First-principles data

Calculations on a neutral Al-on-Sb antisite in Ga3AlP3Sb (space group Pmm2) (32-atom cell, from the pure elements) with DFT-PBEsol (remark: doubtful) yield a formation enthalpy of 1.08 eV.
With DFT (LDA), we obtain for the (101) surface of Ba8Ca (space group I4/mmm) (11.2 Å film) (remark: doubtful: it includes the strain energy of another functional's geometry) a surface energy γ of 0.43 J m⁻².
Calculations on an indium dopant on a palladium site in Pd₂Sn₃ (space group No. 194) (substituted fraction x = 1/12) with DFT (r2SCAN) yield a unit-cell edge length a of 4.413 angstrom, a c of 13.12 angstrom, a ⟨dNN⟩ (dopant site, 8-fold coordination) of 2.969 angstrom and a volume change per atom of 2.867 %.
With DFT (r2SCAN), we obtain for a neutral vacancy on the oxygen sublattice (4-fold site) in Sr₂ScTiO₆ (space group No. 12) (30-atom simulation cell) a mean density of states in a window of roughly ±0.4 eV centred on EF of 0.368 states/eV per atom, a spin polarization P close to the Fermi level of -22.57 %, a total spin moment ms of the cell of 0.908 μ_B and a highest spin moment of any atom of 0.128 μ_B.
With HISS+SOC, we obtain for a 2D form of HfZr₂S₃Se₃ (space group No. 146) (number of layers: 1) (remark: doubtful) a CBM depth below vacuum of 4.98 eV.
With optB88-vdW, we obtain for a (001)-oriented Li₃Ba₂NbN₄ surface (space group No. 15) (4.8 Å slab) a CBM depth below vacuum of 1.43 eV.
With PET-MAD-S 1.6 (machine-learned potential), we obtain for Au2Zn3 (space group P-3m1) a mean atomic volume of 17.3 Å³ per atom.
Calculations on Ti₅WRu₆ (space group No. 71) with GAM yield a mean density of states in a window of roughly ±0.4 eV centred on EF of 0.724 states/eV per atom.
Calculations on K2CoF6 (space group Fm-3m) with DFT-PBEsol yield a net magnetic moment μ of 0.11 μB per atom.
With rev-vdW-DF2, we obtain for the (100) surface of SrMgPtGa2 (space group Imm2) (8.7 Å film) (remark: doubtful: it includes the strain energy of another functional's geometry) a surface energy γ of 1.02 J m⁻².
With hybrid DFT (HSE06), we obtain for a (112̄0)-oriented Mg₂Cd₃S₃Te₂ surface (space group No. 160) (4.3 Å slab) an avg. NN distance rNN of 2.489 angstrom, a separation of the film's two opposite outermost atomic planes of 3.131 angstrom and a closest atom–atom distance of 2.367 angstrom.
Calculations on a (100)-oriented Ag₃AsS₄ surface (space group No. 31) (11.6 Å slab) with PET-OMat-S (machine-learned potential) yield a surface energy γ of 0.21 J m⁻².